At the r2SCAN level, AlAs (F-43m) (uniaxial deformation normal to the (111) planes, Poisson effect suppressed) shows an Al-As bond length (most elongated bond of this type) under a tensile strain of 15% of 2.809 Å, an Al-As bond length (most elongated bond of this type) under a tensile strain of 16.5% of 2.867 Å, an Al-As bond length (most elongated bond of this type) under a tensile strain of 18% of 2.925 Å and an Al-As bond length (most elongated bond of this type) under a tensile strain of 21% of 3.065 Å.